r²SCAN ΔSCF on r²SCAN+rVV10 geometries predicts that a C atom (in C3H6O2; bonded to 2 H and 2 C) of reacted EtCOOH (turned into C4H9O2 (with CH3 from the slab, on Si)) on (101) face of alpha-cristobalite SiO2 with 2.4 O-bound trimethylsilyl groups and 2.4 OH groups per square nanometre (adsorbate coverage of 0.61 per nm²) (remark: not checked against measurements; one of several forms of this termination; other products may be lower) has a core-level C 1s binding-energy shift (relative to C bonded to 2 H and 2 C in gaseous EtCOOH) of -2.00 eV, an initial-state part of the C 1s shift (relative to C bonded to 2 H and 2 C in gaseous EtCOOH) of -1.02 eV and a final-state (screening) part of the C 1s shift (relative to C bonded to 2 H and 2 C in gaseous EtCOOH) of -0.98 eV.